{"compound": "Co4Fe3Ge", "space_group": "P4/mmm", "method": "DFT-PBEsol", "magnetic moment [μB/atom]": 1.77}
{"compound": "Ti2WGe3", "space_group": "Amm2", "method": "PET-OMat-S (machine-learned potential)", "remark": "without LO-TO splitting", "top zone-centre optical mode [1/cm]": 289}